First-principles data

formula  case  functional  remark  initial-state Si 2p BE shift vs. pristine bulk (one atom at 4.1 Å from the defect center, lower-valued of 2 distinct environments there) [eV]  initial-state chemical shift of the silicon 2p binding energy, referenced to the perfect lattice, for the atom with the higher value of 2 distinct kinds lying 4.1 Å from the centre of the defect [eV]  defect-induced change in the 2p binding energy of one silicon atom 4.6 Å from the center of the defect (initial-state model, relative to the perfect crystal) [eV]
4H-carborundum  Mg–Ti defect pair (MgSi–TiSi), 4H, q = -2, Si site (4 × C at 1.88–1.89 Å)  DFT (r2SCAN)  such values missed their lab check  -0.92  -0.57  -0.91